DFT results

r2SCAN gives SrScMg2 [P4/mmm] an interband ε2 (0.5 eV) of 57, an interband ε2 (0.75 eV) of 35, an interband ε2 (1 eV) of 22, an interband ε2 (1.25 eV) of 17, an interband ε2 (1.5 eV) of 13 and an interband ε2 (2 eV) of 11.